magnesium tin nitride (space group I$\bar{4}$2d), Sn antisite on the Mg site, at the chemical potentials of the host's decomposition phases by r²SCAN with HSE06 band edges (remark: further charges may be stable) -> formation energy with Fermi level in mid gap -0.49 eV
La$_{2}$SiO$_{4}$Se (space group Pbcm), Tm replacing La, 4c site at fractional coordinates (0.11, 0.25, 0), growth optimized for forming this defect by r²SCAN with HSE06 band edges (remark: further charges may be stable) -> formation energy with Fermi level in mid gap 0.64 eV
Tb$_{3}$WO$_{6}$(BO$_{3}$) (space group P6$_{3}$), native W interstitial, at the defect's most favorable μ limit by r²SCAN with HSE06 band edges (remark: further charges may be stable) -> formation energy with Fermi level in mid gap 1.20 eV
lanthanum oxyselenide (space group P$\bar{3}$m1), vanadium replacing La, at the defect's most favorable μ limit by r²SCAN with HSE06 band edges -> formation energy with Fermi level in mid gap 1.57 eV
Ba$_{4}$Ga$_{2}$O$_{7}$ (space group P2$_{1}$/c), La replacing Ba, at (0.25, 0.21, 0.96), Wyckoff 4e, for the growth condition that minimizes the defect's E$_{f}$ by r²SCAN with HSE06 band edges -> formation energy with Fermi level in mid gap -0.53 eV
3R-YCuO$_{2}$, Cu antisite on the Y site, at the defect's most favorable μ limit by r²SCAN with HSE06 band edges -> formation energy with Fermi level in mid gap 0.76 eV
benitoite-type KMgP$_{3}$O$_{9}$, N replacing O, Wyckoff site 6k, x = 0.43, y = 0.28, z = 0.25, growth conditions minimizing the defect formation energy by r²SCAN with HSE06 band edges (remark: further charges may be stable) -> formation energy with Fermi level in mid gap 1.06 eV
Ba$_{2}$CaTeO$_{6}$ (space group Fm$\bar{3}$m), Li replacing Ca, at the defect's most favorable μ limit by r²SCAN with HSE06 band edges (remark: further charges may be stable) -> formation energy with Fermi level in mid gap -0.77 eV